Computed values

Task: estimate the LDA result for KN$_{3}$ (potassium azide) (space group R$\bar{3}$m, No. 166).
Answer: calculated lowest direct band-gap energy E$_{dir}$ 4.429 eV